Calculated properties

compound & case & method & energy relative to the unstrained structure [meV per atom] & σ_2D (uniaxial, tensile positive) [N/m] \\
\hline
MoS2 & ultrathin sheet, +1.5% in-plane uniaxial strain perpendicular to the shortest lattice vector, other dimensions fixed & non-SCC DFTB+LJ (tight binding) & 3.376 & 2.308 \\